{"formula": "TaPt4Zn3", "sg": "No. 123", "xc": "vdW-DF-cx", "average DOS within approximately ±0.4 eV of the Fermi level [states/eV per atom]": 0.346}
{"formula": "Ta2FeB2", "sg": "No. 127", "case": "neutral tantalum-on-iron antisite, relative to the pure elements, supercell of 30 atoms", "xc": "r²SCAN", "remark": "doubtful: it includes the strain energy of another functional's geometry", "energy of formation [eV]": 0.96}
{"formula": "Ca2RuCuZn6", "sg": "C2/m", "xc": "PET-OMat-S (machine-learned potential)", "compression modulus [GPa]": 56}
{"formula": "CaMg3(10-11) surface", "sg": "No. 194", "case": "15.7 Å thick layer", "xc": "MS-PBEl", "average DOS within approximately ±0.2 eV of the Fermi level [states/eV per atom]": 0.610}
{"formula": "KAuO2(100) surface", "sg": "No. 63", "case": "10.8 Å thick layer", "xc": "HSE06", "specific surface energy [J m⁻²]": 0.20}
{"formula": "CrRh(100) surface", "sg": "No. 65", "case": "8.6 Å thick layer", "xc": "mBEEF", "remark": "doubtful: it includes the strain energy of another functional's geometry", "specific surface energy [J m⁻²]": 2.79}
{"formula": "Zr2TiMnS6", "sg": "R3", "case": "Cd substituting for Mn, 1 in 4", "xc": "PBEsol+DMFT", "largest paramagnetic-state d-shell local moment at long times [μB]": 3.990, "max. d-shell μ_inst [μB]": 4.088}
{"formula": "TiV2C2(11-20) surface", "sg": "No. 166", "case": "10.3 Å thick layer", "xc": "PBEsol", "computed band gap [eV]": 0.00}
{"formula": "LiCa2NTe", "sg": "No. 123", "xc": "MS1", "computed largest energy gap near the Fermi level [eV]": 0.735, "computed energy gap between occupied and unoccupied states [eV]": 0.735}
{"formula": "ScAl2N3", "sg": "No. 8", "case": "scandium-site magnesium (site 2 of 2), 1-in-6 replacement", "xc": "r²SCAN", "net μ_spin per cell [μB]": 1, "largest on-site spin moment [μB]": 0.231}
{"formula": "MgAg3Ga3", "sg": "R-3", "case": "(10-11) surface, 12.2 Å film", "xc": "PBEsol", "specific surface energy [J m⁻²]": 0.89}
{"formula": "Zr2ZnAl", "sg": "No. 38", "xc": "HSE12s", "computed band gap [eV]": 0.00}
{"formula": "Nb2CuZn3", "sg": "No. 194", "xc": "MACE-MPA-0 (machine-learned potential)", "softest optical mode frequency at q = 0 (negative if unstable) [cm^-1]": 86.42}
{"formula": "ordered Cd0.75Hg0.25S", "sg": "No. 1", "case": "sulfur-site phosphorus (site 8 of 8), 1-in-16 replacement", "xc": "r2SCAN+D3(BJ)-ATM", "computed largest energy gap near the Fermi level [eV]": 0.977, "computed energy gap between occupied and unoccupied states [eV]": 0.000}
{"formula": "AgCu2Al", "sg": "No. 99", "xc": "GAM", "computed band gap [eV]": 0.00}
{"formula": "Ag3Hg2In3Te2Se6", "sg": "No. 1", "xc": "rMS-RPBEl", "remark": "doubtful: it includes the strain energy of another functional's geometry", "ΔEf [eV/atom]": -0.28}
{"formula": "Cr3Pd", "sg": "No. 223", "xc": "SOGGA", "average DOS within approximately ±0.4 eV of the Fermi level [states/eV per atom]": 1.349}
{"formula": "Rh4Ni(001) surface", "sg": "No. 71", "case": "6.6 Å thick layer", "xc": "r2SCAN+SOC", "remark": "doubtful", "E_vac − EF [eV]": 4.79}
{"formula": "AlNbCN", "sg": "P3m1", "case": "(11-20) surface, 8.1 Å film", "xc": "r²SCAN", "specific surface energy [J m⁻²]": 1.58}
{"formula": "La3Cu2Sn2", "sg": "Immm", "case": "(100) surface, 10.9 Å film", "xc": "BEEF-vdW", "E_vac − EF [eV]": 3.63}
{"formula": "CrVO4-type AlPO4", "case": "phosphorus-site tin, 1-in-8 replacement", "xc": "LDA", "remark": "doubtful: it includes the strain energy of another functional's geometry", "substitution energy [eV]": 6.88}
{"formula": "AlIn4GaP4As2", "sg": "No. 8", "xc": "r²SCAN", "ΔEf [eV/atom]": -0.42}
{"formula": "Hf2PtAl2", "sg": "No. 127", "case": "aluminum-site zinc, 1-in-16 replacement", "xc": "PBEsol", "average DOS within approximately ±0.4 eV of the Fermi level [states/eV per atom]": 0.434}
{"formula": "Pb2SeTe", "sg": "Pmmn", "case": "(100) surface, 13.3 Å film", "xc": "HSE12", "remark": "doubtful: it includes the strain energy of another functional's geometry", "specific surface energy [J m⁻²]": 0.27}
{"formula": "WRu2", "sg": "No. 15", "xc": "HSE06", "average DOS within approximately ±0.4 eV of the Fermi level [states/eV per atom]": 0.545}
{"formula": "Sr3Ca3As4P2", "sg": "No. 189", "case": "neutral phosphorus-on-arsenic antisite, 36-atom host supercell", "xc": "r²SCAN", "computed largest energy gap near the Fermi level [eV]": 0.444, "computed energy gap between occupied and unoccupied states [eV]": 0.444}
{"formula": "ordered Mg0.5Zn0.5Se", "sg": "No. 6", "xc": "PBEsol", "volume [A^3/atom]": 24.3}
{"formula": "Ca4GeTe5", "sg": "No. 139", "xc": "r²SCAN", "cell parameter a [Å]": 4.456, "c [Å]": 31.74, "density [g/cm^3]": 4.589, "avg. NN distance rNN [Å]": 3.128, "avg. distance from Ge to its 6 NNs [Å]": 3.127}
{"formula": "Ca2CoCuN2", "sg": "Pmmm", "case": "neutral Co vacancy, 24-atom cell, from the pure elements", "xc": "r2SCAN+rVV10", "remark": "doubtful: it includes the strain energy of another functional's geometry", "energy of formation [eV]": 1.57}
{"formula": "DyAgTe2", "sg": "No. 113", "xc": "LDA", "average DOS within approximately ±0.2 eV of the Fermi level [states/eV per atom]": 1.315, "near-EF spin polarization [%]": -99.97, "largest on-site spin moment [μB]": 4.974}
{"formula": "PdAuSnBi(11-20) surface", "sg": "No. 156", "case": "4.3 Å thick layer", "xc": "PBEsol", "specific surface energy [J m⁻²]": 0.70}
{"formula": "Ca3Cu4Si2", "sg": "C2/m", "case": "(010) surface, 8.0 Å film", "xc": "AM05", "remark": "doubtful: it includes the strain energy of another functional's geometry", "specific surface energy [J m⁻²]": 1.28}